Calculated properties

Mo₂C(112̄0) surface (No. 166), 8.9 Å thick film by LDA → work function 4.04 eV [experiment: Mo2C (phase not stated): work function = 4.74 eV]
CaIr2Zn4 (I4/mmm), (101) surface, 8.2 Å film by HSEsol → work function 4.76 eV
BiPdCa(110) surface (No. 216), 4.7 Å thick film by optB88-vdW → work function 3.36 eV
V₂PtS₆ (No. 12), isolated sheet, layer count 1 by LDA → work function 5.73 eV